Crystal; Symmetry; System; Functional; Result
MnNF; Pmn21; +1% uniaxial strain along [001]; PBEsol; "first-shell F bond distance (max.) 2.183 Å; mean ε_trans -0.195 %"
Mn2Pd3Ag3; I4mm, #107; [001] axis strained uniaxially by +1.5%; PBE; "lattice parameter a 3.976 Å; c lattice constant 16.34 Å; ρ 9.676 g/cm3; ⟨d_NN⟩ 2.770 Å; shortest Mn–neighbor distance in the first coordination shell 2.724 Å; first-shell Mn bond distance (max.) 3.004 Å"